| compound | symmetry | system | functional | remark | top zone-centre optical mode [1/cm] |
|---|---|---|---|---|---|
| GaAl$_2$BN$_4$ | I-42m | (001) plane strained biaxially by -1% | PBEsol | without LO-TO splitting | 819 |
| BaRhCoAs2 | I-4m2 | - | PBEsol | without LO-TO splitting | 278 |